HfZrCu2Ga2 (space group P-3m1) | DFT (PBEsol) (remark: doubtful: the cells may differ in a second way, such as a distortion that only some of them made, so their differences needn't come from the stated change) | total energy with respect to the P-6m2 configuration with 50% unlike-atom pairs: -2.278 meV per atom